Simulation summary

Calculations on a near-interface O vacancy in SiO₂/Si₃N₄ (2.7 Å into the amorphous SiO2 from interface 1, at a site bonded to 2 Si) with HSE06 (remark: one site in one model; one charge is only metastable; this method missed its lab check) yield a transition level above valence band of amorphous Si3N4 (-1/-2) of 4.51 eV, a transition level below conduction band of amorphous Si3N4 (-1/-2) of -0.07 eV, a transition level above valence band of amorphous SiO2 (-1/-2) of 6.92 eV and a transition level below conduction band of amorphous SiO2 (-1/-2) of 0.56 eV.
Calculations on V_N near the a-Al₂O₃/a-Si₃N₄ interface (0.2 Å into the amorphous Si3N4 from interface 2, at a site bonded to 2 Al + 2 Si) with HISS (remark: one site in one model; the same calculation in HSE06 missed its lab check) yield a transition level above valence band of amorphous Si3N4 (0/-1) of 2.71 eV.